Task: estimate the PBEsol result for La2FeAlO6 (P4/mmm) (at 4 GPa).
Answer: relative volume change -1.854 %

Q: What does PBE give for trigonal Al₂O₆ScY (P-3m1, trigonal) (at 5 GPa)?
A: The relative volume change is -2.573 %.

Q: What does PBEsol give for trigonal In₃Ni₂ (P-3m1, trigonal) (at 3 GPa)?
A: The relative volume change is -2.512 %.

Task: estimate the r2SCAN result for D023 ZrAl3 (I4/mmm) (at 4 GPa).
Answer: relative volume change -3.326 %

Task: estimate the PBE result for hexagonal CsLuMn₂O₆ (P-6m2, hexagonal) (at 3 GPa).
Answer: relative volume change -3.340 %

Q: What does PBE give for tetragonal S₅TaV (I4mm, tetragonal) (at 2 GPa)?
A: The relative volume change is -3.744 %.

Q: What does PBEsol give for tetragonal CdFeMnPb (P4mm, tetragonal) (at 3 GPa)?
A: The relative volume change is -3.364 %.

Task: estimate the r2SCAN result for rhombohedral MoN₂Zr (R-3m, rhombohedral) (at 10 GPa).
Answer: relative volume change -3.126 %

Task: estimate the PBE result for tetragonal B₂Ir₃Pt₃Ti₂ (P4mm, tetragonal) (at 6 GPa).
Answer: relative volume change -3.127 %

Task: estimate the PBEsol result for tetragonal HfO₆Sr₂Ti (P4/mmm, tetragonal) (at 12 GPa).
Answer: relative volume change -5.708 %

Task: estimate the LDA result for tetragonal Al₂CoNi (P4/mmm, tetragonal) (at 16 GPa).
Answer: relative volume change -6.775 %

Task: estimate the PBEsol result for Ba2TiSnO6 (P4/mmm) (at 4 GPa).
Answer: relative volume change -2.265 %

Task: estimate the LDA result for rhombohedral Hf₂NiRuSi₂ (R-3m, rhombohedral) (at 1.5 GPa).
Answer: relative volume change -0.927 %

Q: What does r2SCAN+rVV10 give for hexagonal MgSeSnTe (P-6m2, hexagonal) (at 1 GPa)?
A: The relative volume change is -3.290 %.

Task: estimate the PBE+D3(BJ) result for trigonal titanium dichloride (P-3m1, trigonal) (at 1.5 GPa).
Answer: relative volume change -4.177 %

Q: What does PBEsol give for tetragonal AlCe₂O₆Ru (P4/mmm, tetragonal) (at 10 GPa)?
A: The relative volume change is -4.142 %.

Task: estimate the PBE result for tetragonal CsO₆Ti₂Y (P4/mmm, tetragonal) (at 7.5 GPa).
Answer: relative volume change -4.031 %

Task: estimate the PBE+D3(BJ) result for trigonal AgOSbTe (P3m1, trigonal) (at 4 GPa).
Answer: relative volume change -7.166 %

Q: What does PBE give for rhombohedral lithium metathioborate (R3m, rhombohedral) (at 8 GPa)?
A: The relative volume change is -10.15 %.

Task: estimate the PBEsol result for hexagonal BaS₆SrZr₂ (P-6m2, hexagonal) (at 2 GPa).
Answer: relative volume change -3.810 %

Q: What does PBE give for trigonal Co₂Ir (P3m1, trigonal) (at 1.5 GPa)?
A: The relative volume change is -0.620 %.

Task: estimate the PBE result for rhombohedral AuInSSe (R3m, rhombohedral) (at 2 GPa).
Answer: relative volume change -2.532 %

Q: What does PBE give for Al4SbPS3 (P-6m2) (at 4 GPa)?
A: The relative volume change is -5.140 %.

Q: What does PBE give for rhombohedral ordered Mg₀.₅Zn₀.₅Se (R-3m, rhombohedral) (at 1 GPa)?
A: The relative volume change is -1.467 %.

Q: What does PBE give for tetragonal ordered W₀.₅Mo₀.₅O₃ (P4/mmm, tetragonal) (at 3 GPa)?
A: The relative volume change is -1.313 %.

Task: estimate the PBEsol result for rhombohedral zinc germanium nitride (R3m, rhombohedral) (at 6 GPa).
Answer: relative volume change -3.279 %

Task: estimate the PBEsol result for tetragonal InSi (I-4m2, tetragonal) (at 0.5 GPa).
Answer: relative volume change -0.725 %

Task: estimate the PBEsol result for trigonal Re₇Ta₃ (P3m1, trigonal) (at 2 GPa).
Answer: relative volume change -0.622 %

Q: What does PBE give for tetragonal tantala (I4/mmm, tetragonal) (at 10 GPa)?
A: The relative volume change is -6.460 %.

Task: estimate the r2SCAN result for Hf2TiVN4 (P4mm) (at 4 GPa).
Answer: relative volume change -1.414 %

Task: estimate the r2SCAN+D3(BJ) result for hexagonal MoReSe₄ (P-6m2, hexagonal) (at 3 GPa).
Answer: relative volume change -5.925 %

Task: estimate the r2SCAN result for KTaS3 (R3m) (at 2 GPa).
Answer: relative volume change -3.210 %